DFT results

## zinc-blende-phase ZnO alloyed with S on 8.33% of the anion sublattice, stress-free, Zn48O44S4 cell
LDA results
remark: the same calculation in HSE06 missed its lab check
calculated band gap (counting any defect levels): 0.65 eV

## Y-P co-doped m-HfO2 (P21/c), 9.38 cat% Y and 9.38 cat% P, stress-free, one quasi-random Hf26Y3P3O64 cell
HSE06 on r2SCAN+rVV10 geometries results
remark: not checked against measurements
calculated band gap (counting any defect levels): 5.38 eV

## perovskite BaZrO3:Zn (1 Zn_Ba per 8 f.u.), stress-free, space group P1
HSE06 on r2SCAN+rVV10 geometries results
remark: not checked against measurements
calculated band gap: 4.92 eV

## Y,V co-doped antipolar orthorhombic Pbca HfO2 with 3.12% Y and 3.12% V on the cation sites, stress-free, one quasi-random Hf30YVO64 cell
HSE06 on r2SCAN+rVV10 geometries results
remark: not checked against measurements
calculated band gap (counting any defect levels): 3.10 eV

## tetragonal (P42/nmc) HfO2 with Y on 6.25% of the cation sites and V on 6.25% of the cation sites, stress-free, one quasi-random Hf28Y2V2O64 cell
PBEsol results
remark: not checked against measurements; the tetragonal cell is distorted, and is tetragonal only on average
calculated band gap (counting any defect levels): 2.37 eV

## sphalerite-structure AlN:(Mg,Ge) with 25 at.% Mg and 25 at.% Ge relative to all cations, stress-free, one quasi-random Al24Mg12Ge12N48 cell
r2SCAN results
remark: the same calculation in HSE06 missed its lab check
calculated band gap (counting any defect levels): 2.27 eV

## t-phase Hf0.5Zr0.5O2 (P42/nmc) with 6.25% Tm (cation-site basis) and 1.56% compensating O vacancies (O-site basis), stress-free, one quasi-random Hf15Zr15Tm2O63 cell
HSE06 on r2SCAN+rVV10 geometries results
remark: not checked against measurements; 4f levels left out
calculated band gap (counting any defect levels): 5.79 eV

## wurtzite GaN containing 8.33 at.% iron relative to total cations, stress-free, one quasi-random Ga44Fe4N48 cell, lowest unconstrained path found for polarization reversal in 48 formula units
HSE06 on r2SCAN+rVV10 geometries results
calculated band gap (at the transition state): 2.90 eV